DFT results

crystal & symmetry & system & theory & remark & result \\
\hline
ZnTe & F-43m & Te monovacancy & HSE06 & - & E(2+/0) - E$_{VBM}$ 1.02 eV; E$_{CBM}$ - E(2+/0) 1.30 eV \\
arsenopyrite FeAsS & - & substitutional F on the S site & r2SCAN with HSE06 band edges & - & E(1+/0) - E$_{VBM}$ 0.47 eV; E$_{CBM}$ - E(1+/0) 0.81 eV; E(0/1-) - E$_{VBM}$ 1.27 eV; E$_{CBM}$ - E(0/1-) 0.01 eV \\
CdGaSbS & R3m & Sb on S's site & HSE06 & - & E(0/1-) - E$_{VBM}$ 0.03 eV; E$_{CBM}$ - E(0/1-) 0.88 eV \\
AgCuGa$_2$Te$_2$Se$_2$ & C2 & substitutional Sr on the Ag site & r2SCAN+rVV10 with HSE06 band edges & - & E(1+/0) - E$_{VBM}$ 1.18 eV; E$_{CBM}$ - E(1+/0) 0.01 eV \\
ordered AgIn$_{0.5}$Ga$_{0.5}$Se$_2$ & I-4 & substitutional Si on the Ga site & r2SCAN+rVV10 with HSE06 band edges & - & E(1+/0) - E$_{VBM}$ 1.17 eV; E$_{CBM}$ - E(1+/0) 0.01 eV \\
ordered Sb$_2$Se$_{1.5}$S$_{1.5}$ & Pmc2$_1$ & Se-on-Sb antisite, 2b site (0.5, 0.21, 0.62) & DD-RSH-CAM & - & E(1+/1-) - E$_{VBM}$ 0.77 eV; E$_{CBM}$ - E(1+/1-) 0.67 eV \\
TiGeO$_4$ & Cmmm & substitutional Sb on the Ge site & HSE06 & further charges may be stable & E(1+/0) - E$_{VBM}$ 2.90 eV; E$_{CBM}$ - E(1+/0) 0.00 eV \\
wurtzite BeO & - & vacancy–vacancy complex (V$_{\mathrm{Be}}$–V$_{\mathrm{Be}}$) & r²SCAN & v_Be–v_Be(-3) may not be converged; v_Be–v_Be can rearrange into a lower defect & E(2-/3-) - E$_{VBM}$ 2.38 eV \\
CuPt$_2$S$_4$ & P2/m & substitutional Cl on the S site, Wyckoff site 2m, x = 0.25, y = 0, z = 0.76 & DD-RSH-CAM & - & E(1+/0) - E$_{VBM}$ 0.75 eV; E$_{CBM}$ - E(1+/0) 0.10 eV \\
CuHg$_2$InS$_4$ & Pmn2$_1$ & substitutional Mg on the In site & r2SCAN with HSE06 band edges & - & E(0/1-) - E$_{VBM}$ 0.03 eV; E$_{CBM}$ - E(0/1-) 0.69 eV \\
baddeleyite (ZrO$_2$) & - & Al–Ca complex (Al$_{\mathrm{Zr}}$–Ca$_{\mathrm{Zr}}$) & PBE0 & the host may rearrange around Al_Zr–Ca_Zr(0); the host may rearrange around Al_Zr–Ca_Zr(-1) & E(0/1-) - E$_{VBM}$ 1.23 eV \\
ordered ZnGe$_{0.5}$Si$_{0.5}$P$_2$ & I-4 & substitutional Al on the Zn site, 2a position with (x, y, z) = (0, 0, 0) & HSE06 & - & E(1+/0) - E$_{VBM}$ 1.83 eV; E$_{CBM}$ - E(1+/0) 0.05 eV \\